Simulation summary

bare Co(0001) surface, reaction Hf(NMe2)4 → C8H23HfN4* + H* (by C-H scission; Hf(NMe2)4 = tetrakis(dimethylamido)hafnium) at a full inhibitor layer of (dimethylamino)trimethylsilane (bound by SiMe3(NMe2) → SiC5H14N* + ½ H2; 2.0 per nm²), less one molecule per cell,, surface cell area 1.47 nm²
functional: r²SCAN+rVV10
remark: an unconfirmed saddle
Bader charge of the reacting Co atom at the transition state: 0.07 e
Bader charge of the reacting C atom at the transition state: 0.37 e
Bader charge of the reacting H atom at the transition state: -0.22 e

gas-phase dissociative electron attachment e⁻ + GaMe2(SiCl3) → GaMe2 + SiCl3⁻
functional: B2GP-PLYP-D3(BJ)//ωB97X-D3(BJ)
remark: not checked against measurements
thermochemical threshold energy at 0 K: 0.30 eV

InGaZnO4 in P2/m, W on In's site next to interstitial O, Ga and Zn ordered in rows, charge +1, on the In site with 6 O at 2.17 to 2.23 Å, atom: O with 1 W at 1.99 Å, 2 In at 2.08 Å and 4 O at 2.29 to 2.39 Å, part of the defect
functional: r²SCAN
Bader charge of O (ground state): -1.11 e

dissociation of adsorbed CH2 into adsorbed CH and H on the Al/Rh-terminated RhAl(110) surface
functional: r²SCAN+rVV10//rev-vdW-DF2
remark: the same calculation in rev-vdW-DF2 missed its lab check
activation barrier from the adsorbed reactant: 0.70 eV